Calculated properties

monoclinic HfO₂ [P2₁/c], N atom occupying an O lattice site adjacent to a N atom occupying an O lattice site (NO–NO), lowest formation energy configuration for each q | r2SCAN (remark: the spin is unsure; the supercell may bias an open shell's anisotropy; not checked against measurements) | slope of the formation energy with tensile biaxial strain in the (001) plane (charge +2, Fermi level at the valence band top) -54 meV/% | slope of the formation energy with tensile strain under uniaxial stress along [100] (charge +2, Fermi level at the valence band top) 11 meV/%
4H-SiC [P63mc], Hg on Si's site, 4H polytype, charge 0, spin 1, on the hexagonal site of Si, about Cs symmetry, nucleus: C with 4 Si at 1.88 to 1.89 Å, 2.88 Å from the atom with the most spin, mean of 2 alike | PBEsol on HSE06 geometries | isotropic ¹³C hyperfine coupling a 5.65 MHz | axial ¹³C hyperfine coupling b (A∥ = a + 2b) 2.59 MHz | net spin on the atom (in its Voronoi cell) 0.048 electrons
substitutional In impurity at a lattice site 2.5 Å beneath the (111) surface of Mo | r²SCAN+rVV10 on rescaled rev-vdW-DF2 geometries (remark: the same calculation in rev-vdW-DF2 missed its lab check on pure metals) | substitution energy (In taken from gaseous InH3 minus 3/2 H2, Mo returned to solid Mo) -0.59 eV | segregation energy (from the like site 5.2 Å deep, negative if this site is favored) 0.10 eV
(101) face of α-cristobalite (SiO₂) bearing 4.9 single silanols (≡Si–OH) per square nanometre, reaction O-NbF4* + H2O → O-NbF3(OH)* + HF (co-reactant's ligand exchange; following O-H* + NbF5 → O-NbF4* + HF; the grafted Nb is bonded to one O and one OH of the surface), calculated in a cell of 1.63 square nanometers | transition-state theory on HSE06-D3(BJ)//r²SCAN+rVV10 with a ωB97M-V cluster correction (remark: r2SCAN+rVV10 missed its lab check on barriers; the products lie above the transition state) | log10 of the rate of crossing the barrier in s⁻¹ (from the gas at 1 Torr, per free site, 200 °C) 1.1 | log10 of the rate of crossing the barrier in s⁻¹ (from the gas at 1 Torr, per free site, 300 °C) 1.2 | log10 of the rate of crossing the barrier in s⁻¹ (from the gas at 1 Torr, per free site, 400 °C) 1.2 | log10 of the rate constant of crossing the barrier in s⁻¹ (from the adsorbed state, 100 °C) 0.8 | log10 of the rate constant of crossing the barrier in s⁻¹ (from the adsorbed state, 200 °C) 3.2 | log10 of the rate constant of crossing the barrier in s⁻¹ (from the adsorbed state, 300 °C) 4.7
(0001)-oriented α-Al₂O₃ with a hydroxylated surface (15.3 bridging OH sites/nm²), ordered monolayer of the aminosilane C15H35NOSi (O-H* + R-SiMe2(NMe2) → O-SiMe2R* + HNMe2, R = 11-hydroxyundecyl) | rev-vdW-DF2 (remark: not checked against measurements; a small difference, which magnifies errors) | reaction energy per added molecule (on going from 2.04 to 2.56 per nm², negative if favourable) -1.0 eV | reaction energy per added molecule (on going from 2.56 to 3.41 per nm², negative if favourable) 2.4 eV
AlN, interstitial N adjacent to a Si atom occupying an Al lattice site (Nᵢ–Si_Al), charge -1, spin 1/2, about C1 symmetry, nucleus: Al with 4 N at 1.86 to 1.90 Å, 4.98 Å from the atom with the most spin | DD-PBE0 on HSE06 geometries (remark: this charge is never the stable one; the isotropic part lacks core polarization) | isotropic ²⁷Al hyperfine coupling a 25.6 MHz | axial ²⁷Al hyperfine coupling b (A∥ = a + 2b) 1.05 MHz
Si₂W [I4/mmm], decohesion between adjacent (111) planes, C11b type | r2SCAN (remark: this method missed its lab check; leaves out plastic flow and lattice trapping) | Griffith mode-I fracture toughness (lowest over the crack front's directions) 1.54 MPa m^0.5 | Griffith mode-I fracture toughness (highest over the crack front's directions) 1.61 MPa m^0.5
Si, interstitial Cr adjacent to Au at a substitutional site (Crᵢ–Au_Si), charge +1, spin 1, about C3v symmetry, nucleus: Si with 4 Si at 2.34 to 2.35 Å, 4.82 Å from the atom with the most spin, mean of 3 alike | PBEsol on HSE06 geometries (remark: may be spin-contaminated) | net spin on the atom (in its Voronoi cell) 0.010 electrons
an N vacancy with added H near the interface of Al2O3 on GaN(0001), 1.5 Å into the GaN from interface 1, the Ga face, (0001), of GaN against Al2O3 | r2SCAN (remark: one site in one model; a metastable level in HSE06; the passivant doesn't stay bonded at the defect; includes a wider rearrangement of the stack; its depth differs with its charge; the same calculation in HSE06 missed its lab check) | transition level above valence band of GaN (+4/+3) 1.84 eV
amorphous Ga₂O₃, O atom (bonded to 3 Ga at 1.83 to 1.89 Å) (the 3rd highest in coupling of 3 such), quenched, defect-free, sample ID 6 | r2SCAN (remark: such values missed their lab check; a learned potential made the glass) | quadrupole coupling C_Q of ¹⁷O 5.99 MHz | field-gradient asymmetry η 0.43
cubic In₂O₃, O vacancy adjacent to a Sn atom occupying an In lattice site (VO–SnIn), In site with 6 O ligands, mean bond length 2.19 Å, net spin moment 1 μB when the charge is +2 and 0 μB when it is +1 | r2SCAN (remark: one charge is never the lowest (negative U); the pair isn't bound at some charges; the host also self-traps holes; from an extrapolated curve; such barriers missed their lab check, and real ones can be far lower) | Marcus capture barrier (hole capture at charge +1) 0.20 eV
freestanding (100) film of cubic-phase CeO₂ (fluorite, space group Fm-3m) with a thickness of 6 cation layers, each face losing 1 O per 29 Å² and gaining 2 F for every O lost | one-shot HSE06 on r²SCAN+rVV10 orbitals and geometries (remark: this method missed its lab check; the k-mesh can miss a band edge) | ionisation energy (from the bulk band edge, mean of both faces) 8.54 eV